According to DFT (PBEsol), V₆TaZr in Amm2, No. 38 has a mean atomic volume of 14.7 Å3/atom.
According to PET-MAD-S 1.6 (machine-learned potential), HfSi₆C₃Ge₄ in R3m, No. 160 has a modulus of rigidity (Hill average) of 19.10 GPa, a Hill-averaged Young's modulus of 54.14 GPa, an elastic constant C11 of 169.8 GPa, an elastic constant C12 of 66.66 GPa, an elastic constant C13 of 68.58 GPa and an elastic constant C33 of 243.5 GPa.